Calculated properties

| Formula | Space group | Method | Result |
|---|---|---|---|
| Mn3Ti3Sn2O16 | No. 8 | r²SCAN+U | K/G 2.09; longitudinal wave velocity 6.83 km/s; transverse elastic wave velocity vt 3.69 km/s; average sound velocity 4.12 km/s; Debye temperature θD 544 K; theoretical minimum κL 1.6 W/mK |
| Ba2SrGa2 | No. 164 | r2SCAN | average Bader charge of Ba 0.99 e; average Bader charge of Sr 1.16 e; average Bader charge of Ga -1.56 e |
| Sr5Ag2O8 | No. 139 | r²SCAN shifted to the HSE06 gap | computed E_onset − Eg 0.69 eV; threshold energy for direct absorption of 10 per micrometer 3.53 eV; direct contribution to the absorption coefficient at 589 nm 0.00 per μm; ideal solar cell efficiency η (thickness L = 0.5 μm, direct absorption) 5.2 % |
| Y3AlN | No. 63 | r2SCAN | shear modulus G 56.4 GPa; E-modulus 138 GPa; Poisson's ratio 0.22; D_calc 4.62 g/cm^3; bulk modulus of elasticity 82.3 GPa; Ranganathan–Ostoja-Starzewski anisotropy index 0.09 |